Computed values

crystal, case, method, remark, result
SiCl3N(CH3)2 adsorbed on Si-terminated ZrSi2(021) (axes c < a < b), -, rev-vdW-DF2, -, C-N bond length within the adsorbate 1.47 Å; N-Si bond length within the adsorbate 1.72 Å; longest Si-Cl bond length within the adsorbate 2.06 Å
"wz-CoO(0001) with 5.7 bridging OH nm⁻², as a model of the native oxide on cobalt", "reaction Hf(OiPr)4 → Hf(OiPr)3* + OiPr* (Hf(OiPr)4 = tetraisopropoxohafnium), surface cell area 1.40 nm²", r2SCAN+rVV10, the saddle may be that of another motion, Hf-O distance at the transition state (a bond that the reaction forms) 2.23 Å; O-Co distance at the transition state (a bond that the reaction forms) 1.86 Å; Hf-O distance at the transition state (a bond that the reaction breaks) 4.33 Å; lower bound on the transition state's imaginary frequency 79 cm-1
organosilicate glass (SiCOH) with one methyl group to each Si (modelled as Si22C22O33H66), "reaction Si-CH3 + H2O → Si-OH + CH4 of one molecule with one Si-CH3 bond, at one 1.84 Å bond picked for a low transition state, with the attacked Si bonded to 3 O and 1 C, and the leaving C to 3 H and 1 Si at angles of 111°, 111° and 112° to the bond", r2SCAN+rVV10, "barely checked against measurements; the glass is a bond-switching model; probably about 0.2 eV too low, to judge by coupled cluster on molecules", transition-state energy (relative to the free gas and the empty glass) 1.48 eV; activation barrier (from the molecule's lowest state beside the bond) 1.92 eV
MoOCl4 adsorbed on Mo/Si-terminated tetragonal MoSi2(110), -, optB88-vdW//rev-vdW-DF2, the same calculation in rev-vdW-DF2 missed its lab check on binding energies, harmonic free energy of adsorption at 10 Pa (200 °C) -3.54 eV; harmonic free energy of adsorption at 10 Pa (300 °C) -3.26 eV; harmonic free energy of adsorption at 10 Pa (400 °C) -2.99 eV